First-principles data

Calculations on a Si dangling bond (backed by three Si) with Al in place of the Si near the interface of SiO2 on Si0.75Ge0.25(001) strained to Si (Si0.75Ge0.25 side of interface 2, d = 0.8 Å) with DFT-HSE06 (remark: one site in one model; shallow levels aren't counted) yield a q (E_VBM ≤ EF ≤ E_CBM, Si0.75Ge0.25) of 0.00 e.